Computed values

Within transition-state theory on rev-vdW-DF2//r2SCAN+rVV10 (no better than guessing on published processes), the initial uptake of MoCl5 after the inhibitor butanal (100 Pa; a full layer wherever it stays) on clean Mo(110) versus β-Si₃N₄(0001) with surface densities of 6.0 nm⁻² OH and 6.0 nm⁻² NH (precursor at 10 Pa) (remark: this method missed its lab check on sticking probabilities; first steps on ideal surfaces, not a film's selectivity; the slab has a lower form; this approach missed its lab check on selectivity; uptake on Mo(110) is rough; uptake on hydroxylated Si3N4 may be too high) is found to have an orders of magnitude in uptake-rate ratio, Mo(110) over hydroxylated Si₃N₄, at 250 °C of -0.1.